r2SCAN+rVV10 shifted to the HSE06 gap run on C12H16N2O5S (P-1) finished: refractive index in the long-wavelength limit = 1.68, high-frequency dielectric constant = 2.82, optical constant n at 589 nm = 1.71, Δn(λ → ∞) = 0.274, Δn(589 nm) = 0.311, constringence = 29
r2SCAN+rVV10 run on Ca₃Tl₅Cl₁₂ (P-62m) finished: average volume per atom = 28 Å³ per atom
r2SCAN run on Sr2CuAg (P21/m) finished: average volume per atom = 30 Å³ per atom
r2SCAN run on NaLi6IrO6 (C2/m) finished: maximum local spin magnetic moment μ_spin within a sphere = 0.86 μ_B
r2SCAN run on CuNbTi (P4/nmm) finished: mean Bader atomic volume of titanium = 11.5 Å3, mean Bader atomic volume of niobium = 19.1 Å3, mean Bader atomic volume of copper = 15.7 Å3
r2SCAN+rVV10 run on Sn₃Ag₄Te₈ (R-3m) finished: density of states at the Fermi level with spin-orbit coupling = 0.38 per eV per atom
r2SCAN+U run on RbPb2PuO6 (R3) finished: net magnetic moment μ = 0.0 Bohr magnetons per atom
HSE06 run on C₅H₈O₇P₂S₂ (C2/c) finished: calculated band gap E_g = 4.2 eV
r2SCAN run on copper tetraborate (Cmcm) finished: 3d-projected electron count per Cu site in the occupied bands = 9.2, occupied Cu 3d band center relative to the valence band maximum = -1.74 eV, 2p-projected electron count per B site in the occupied bands = 1.1, occupied B 2p band center relative to the valence band maximum = -6.57 eV, 2p-projected electron count per O site in the occupied bands = 4.9, occupied O 2p band center relative to the valence band maximum = -4.31 eV
r2SCAN+rVV10 run on 6R-tantalum diselenide (R3m) finished: net magnetic moment μ = 0.1 Bohr magnetons per atom
r2SCAN run on InPd₅Te (P4/mmm) finished: D(E_F) = 0.40 per eV per atom
r2SCAN run on niobium dioxide (P2₁/c) finished: electron effective mass along the b axis = 0.42 m_e, electron mass 25° off the a-axis = 0.64 m_e, m_e* at 25° from the ab-plane normal = 1.3 m_e; vs observed: NbO2 (I41/a): electron mass = 13 m_e
r2SCAN run on sodium plumbite (Pbcn) finished: calculated lowest direct bandgap including spin-orbit interaction = 2.84 eV
r2SCAN run on Ag₅MgCa₆ (P2/m) finished: unscreened intraband plasma energy = 5.37 eV, lowest unscreened intraband plasma energy over electric-field directions = 5.05 eV, first (lowest) plasmon energy = 10.01 eV, −ε_1/ε_2 at 633 nm = 1.1, solar absorptance of an opaque sample = 29 %, light transmittance τ_v of a 10 nm layer = 52 %
r2SCAN run on ZrNb3B4 (Pmm2) finished: unscreened intraband plasma energy = 3.70 eV, lowest unscreened intraband plasma energy over electric-field directions = 2.81 eV, first (lowest) plasmon energy = 21.27 eV, solar absorptance of an opaque sample = 46 %, light transmittance τ_v of a 10 nm layer = 26 %, spectral width of the indefinite-permittivity range = 0.00 eV
r2SCAN+rVV10 run on Cs6PaO6 (R-3) finished: Pa atomic magnetic moment μ(Pa) = 0.06 μ_B, O atomic magnetic moment μ(O) = 0.15 μ_B
HSE06 run on UBa₃NaS₆ (R-3c) finished: calculated smallest direct gap = 2.72 eV
r2SCAN+rVV10 run on C₁₂H₂₁ClO₃Sn₂ (P-1) finished: E(VB) − E(VB−1) = 0.03 eV
r2SCAN+U run on Ti₃YBa₂O₈ (P4/mmm) finished: elastic constant C11 = 313 GPa, elastic constant C12 = 162 GPa, elastic constant C13 = 58.9 GPa, elastic constant C33 = 175 GPa, elastic constant C44 = 58.2 GPa, elastic constant C66 = 109 GPa
r2SCAN+U+rVV10 run on TlCrBr2F (P4/mmm) finished: net magnetic moment μ = 0.0 Bohr magnetons per atom
r2SCAN run on IrZnSr₂O₆ (P-1) finished: m_e* at 7° from b = 1.4 m_e, electron mass 7° off the a-axis = 1.4 m_e, m_e* (⊥ ab) = 24 m_e
r2SCAN+U+rVV10 run on CrRhBr6 (C2) finished: calculated smallest direct gap = 1.70 eV
r2SCAN run on Hf3Rh2IrGa3 (P-62m) finished: ρλ figure of merit along the worst transport axis = 35.9 ×10⁻¹⁶ Ω m²
r2SCAN run on GaNiLaCa (Amm2) finished: closest Ni–Ga contact distance = 2.52 Å, closest La–Ni contact distance = 2.98 Å, closest Ca–Ga contact distance = 3.04 Å